Calculated properties

crystal	symmetry	system	theory	remark	result
ordered Hf0.5Zr0.5O2	Pc, No. 7	Si-Al pair (Si(Hf)–Al(Hf)), polar orthorhombic phase, Hf and Zr in alternate (001) planes, charge -1, C1 symmetry, local vibrational mode: the highest of 3	DFT (r2SCAN)	its lab check passed, but had no case like this	harmonic wavenumber 913 1/cm; harmonic LVM frequency ω with ³⁰Si instead of ²⁸Si as the defect Si atom 902 1/cm; harmonic wavenumber after ¹⁶O → ¹⁸O isotopic substitution of one oxygen atom 1.64 Å from the defect's silicon 901 1/cm
h-boron nitride	P6_3/mmc, No. 194	vacancy-Si pair (V(N)–Si(B)), at the measured lattice, charge -1, spin 1/2, about C2 symmetry, nucleus: N with 3 B at 1.40 to 1.44 Å, 2.76 Å from the atom with the most spin, mean of 2 alike	hybrid DFT (HSE06)	-	¹⁴N isotropic hyperfine coupling constant 2.83 MHz; ¹⁴N dipolar HFCC A_dip (A∥ = A_iso + 2A_dip) 1.29 MHz; ¹⁴N NQCC 0.60 MHz; EFG asymmetry parameter η 0.85; net spin within the atom's Voronoi cell 0.018 electrons; site-projected net spin of s character (PAW sphere) 0.001 electrons
second transition state in the aqueous cleavage of the B-O bond of BF2-OSi(OH)3 (a cluster model of borosilicate glass) by F⁻ with NH4⁺	-	3 further explicit waters, etchant at 1 mol/L, its parts already together, associative path; at this point: B-F forms, B-O breaks and H transfer	ωB97M-V/SMD//B3LYP-D4	-	Wiberg bond index of the B–O bond to the leaving group 0.09; intrinsic atomic orbital (IAO) charge on the B center 1.12 e; charge of the departing O atom in the intrinsic atomic orbital basis -0.94 e
monoclinic HfO2(001) on amorphous SiO2	-	O atom (bonded to 4 Hf at 2.13 to 2.37 Å; 2.1 Å from the defect's centre; 5.2 Å into the monoclinic HfO2 from the interface) at an O vacancy (charge +2; 5.9 Å into the monoclinic HfO2 from the interface) in a stack	r2SCAN ΔSCF on HSE06 geometries	atoms' shifts narrowly missed their lab check; one small model of the interface	ΔBE (O 1s, same atom, with defect minus without) 0.82 eV
Rh(100) with adsorbed CF3CHO	-	-	rev-vdW-DF2	-	shortest O–Rh bond length between adsorbate and surface 2.10 Å; shortest C–Rh bond length between adsorbate and surface 2.11 Å; shortest H–Rh bond length between adsorbate and surface 1.88 Å; adsorbate O–C bond length 1.39 Å; adsorbate C–H bond length 1.18 Å; internal C-C bond length of the adsorbate 1.54 Å
gaseous CCl3I	-	name: trichloroiodomethane	binary-encounter-Bethe (BEB) theory on G0W0 levels//ωB97X-D3(BJ)	not checked against measurements	Maxwellian EII rate coefficient at kT_e = 2 eV 4.8e-16 m³/s; Maxwellian EII rate coefficient at kT_e = 3 eV 4e-15 m³/s; Maxwellian EII rate coefficient at kT_e = 5 eV 2.6e-14 m³/s; Maxwellian EII rate coefficient at kT_e = 10 eV 1.3e-13 m³/s
non-crystalline In-Zn oxide of metal composition In:Zn = 1:3	-	O atom (neighbours Zn at 1.90 Å (which has 3 O), Zn at 2.01 Å (4 O), Zn at 2.02 Å (4 O), Zn at 2.04 Å (4 O); 2.41 Å from the defect) at an O vacancy (charge +2; the missing O was bonded to 4 Zn; nearest metals Zn at 1.9 Å, Zn at 2.1 Å, Zn at 2.4 Å, Zn at 2.9 Å and Zn at 2.9 Å), 1 eV broadening applied, energy calibrant: measured ZnO peak	r2SCAN with a full core hole	not checked against measurements; a learned potential made the glass	oxygen K-edge photoabsorption cross section at peak 1 of 3 1.06 Mb; O K-edge absorption cross section at the 2nd of 3 peaks 0.51 Mb; maximum cross-section of the 3rd of 3 peaks in the O K-edge absorption spectrum 0.53 Mb
non-crystalline In-Ga oxide of metal composition In:Ga = 1:2	-	O atom (bonded to 2 In and 2 Ga; 3.29 Å from the defect) at an O vacancy holding one H (charge -1; as H on metal; the missing O was bonded to 2 In and 1 Ga; nearest metals In at 1.6 Å, Ga at 1.8 Å, In at 2.5 Å, Ga at 3.1 Å and Ga at 3.3 Å)	LAK on r2SCAN geometries	such values missed their lab check; a learned potential made the glass; metals trap two of the electrons, and in HSE06 such forms are almost never as stable as charge +1	electric quadrupole coupling constant C_Q of the O-17 nucleus 1.43 MHz
Ti impurity at the bcc W Σ9 (221)[1-10] symmetric tilt GB	-	solute coverage 1.11 atoms/nm²	DFT (PBEsol)	the same calculation in r2SCAN missed its lab check	strongest-binding-site segregation energy, relative to the most stable site in bulk W (negative if bound) -0.09 eV
additional iridium atom in the amorphous Al2SiO5 matrix	-	net charge +2, Fermi energy at midgap, cell average over ground-state sites	DFT (r2SCAN)	not checked against measurements; a learned potential made the glass	formation energy in the Ir-rich limit (bulk Ir reference) 5.36 eV; solution energy referenced to the isolated Ir atom -1.75 eV
pristine (001) facet of C54-type TiSi2	-	Cl atom (bonded to Ti of the surface) of reacted TaCl5 (split into Cl4Ta (on Si and Ti) and Cl (on Ti)), at a coverage of 0.64/nm²	PBEsol ΔSCF on r2SCAN+rVV10 geometries	not checked against measurements; the thin slab distorts; the surface is metastable, as it has a lower form; other products may be lower	ΔE_B(Cl 2p3/2) + Φ(adsorbate-free surface), relative to the average over 5 Cl bonded to Ta in gaseous TaCl5 -3.99 eV
wurtzite GaN	P63mc	Be on Ga's site next to F on N's site, charge -1, atom: F with 1 Be at 1.63 Å and 1 Ga at 1.97 Å, part of the defect	DFT (r2SCAN)	-	ground-state partial charge on fluorine from Bader analysis -0.90 e
additional silver atom in the amorphous AlN matrix	-	E_F = E_g/2 above the VBM	PBEsol on r2SCAN geometries	not checked against measurements; a learned potential made the glass	energetically favoured charge state 1 e
Sn at the coincidence interface of Ir(111) with β-Si3N4(0001)	-	most stable site, one solute atom per 1.60 nm², matched at 25:3 surface cells, rotated by 30°, Si3N4 strained by 3.2% and 3.2%	DFT (r2SCAN)	an idealized interface, with no sites tried inside the Si3N4	solute-to-nearest-Ir distance for the Sn solute 2.64 Å; solute-to-nearest-N distance for the Sn solute 2.96 Å; solute-to-nearest-Si distance for the Sn solute 3.54 Å; net atomic charge of the Sn solute (Bader) 1.03 e; V_Voronoi of the Sn solute 17.5 Å³
gas-phase protolysis TiCp(OH)Cl2 + H2O → TiCp(OH)2Cl + HCl	-	-	transition-state theory with Eckart tunneling on PBE0-D3(BJ)//ωB97X-D3(BJ)	the same calculation in ωB97M-V missed its lab check on rates	decadic logarithm of the reaction rate constant in cm³ per molecule per second at 100 °C in the high-pressure limit -18.7; decadic logarithm of the reaction rate constant in cm³ per molecule per second at 200 °C in the high-pressure limit -17.8; decadic logarithm of the reaction rate constant in cm³ per molecule per second at 300 °C in the high-pressure limit -17.2; decadic logarithm of the reaction rate constant in cm³ per molecule per second at 400 °C in the high-pressure limit -16.7
Pca2_1 ZrO2 (011) slab in vacuum (6 cation layers)	-	P along c, adsorption of 1 OH⁻ on the P+ surface and 1 H⁺ on the P− surface per 38 Å²	HSE06 on r2SCAN+rVV10 geometries	not checked against measurements; the bare film is only metastable; sensitive to the arrangement of H	shift in bulk-based ionization potential from the bare-slab value (averaged over both surfaces) 0.25 eV